formula, symmetry, system, functional, remark, result, experiment
VCoGe, No. 62, (100) in-plane biaxial strain of +2%, r²SCAN, doubtful, E_strain 10.72 meV/atom, -
Cu3ClI2, No. 44, -, GGA-PBEsol, -, V/N 24 Å3/atom, -
NiZnC4N4, No. 132, -, GGA-PBEsol, -, calculated band gap Eg 3.2 eV, -
cubic ZrO2, No. 225, -, GGA-PBEsol, -, bulk modulus K 254 GPa, "ZrO2 (cubic, Fm-3m): bulk modulus 239 GPa (film, nanostructure, nanocrystalline, 5-10 nm grains, stabilizer-free, derived from indentation, nanoindentation)"
Mo3WTe8, No. 44, (010) in-plane biaxial strain of +0.75%, MS2, doubtful, average electron effective mass 0.78 m0, -
NaS, No. 64, "+1.5% shear, axes [100] and [010]", GGA-PBEsol, doubtful: it relaxed to a cell whose proportions differ from the given one's by over 8%, directionally averaged hole effective mass (harmonic mean) 1.399 m0; E_strain 0.253 meV/atom; shear stress 0.262 GPa, -
TiWNiAl5, P2, -, HSE, -, calculated band gap Eg 0.0 eV, -
MnNiSn, F-43m, -, WC, -, calculated band gap Eg 0.0 eV, -
KAuS2, Cmcm, -, GGA-PBEsol, -, formation energy from the elements -0.6 eV atom⁻¹, -
Ba4AgAu2Bi, R-3m, on the lattice of Ca4AgAu2Bi, HSE, -, density of states within about 0.2 eV of the Fermi energy 0.402 states/eV per atom, -
Ti5B6, Cmmm, -, GGA-PBEsol, -, density of states within about 0.4 eV of the Fermi energy 0.482 states/eV per atom, -
CoNi2Ga, No. 123, "(001) plane strained biaxially by -3%, remaining dimensions unchanged", r²SCAN, -, density of states within about 0.2 eV of the Fermi energy 0.535 states/eV per atom; Fermi-surface average of vF 3.060 10⁵ m/s; spin polarization near EF -62.82 %; largest local spin magnetic moment μ_spin 1.721 Bohr magnetons; E_strain 27.85 meV/atom; half-trace of the in-plane stress tensor (compression negative) -14.25 GPa, -
La2FeRhO6, No. 148, -, SCAN, -, largest local spin magnetic moment μ_spin 4.010 Bohr magnetons, -
Be4Zn2Se5Te, No. 156, (0001) in-plane biaxial strain of -0.5%, DFT-LDA, -, calculated band gap Eg 1.7 eV, -
Ag2AlGaSe4, I-4, "+1.6% biaxial strain in the (001) plane, other dimensions held", r²SCAN, -, calculated band gap Eg 1.2 eV, -
CsCaBiBr6, No. 163, -, PET-MAD-S 1.6 (machine-learned potential), -, V/N 43 Å3/atom, -